Simulation summary

At the r²SCAN+U level, VZrO₄ (P2/c) shows a MFP above which phonons contribute half of κL at 600 K from the Boltzmann transport equation with r²SCAN+U of 9.7 nm and a relative weight of four-phonon processes in the scattering of heat-conducting phonons at 600 K (r2SCAN+U Boltzmann transport) of 7.5 %.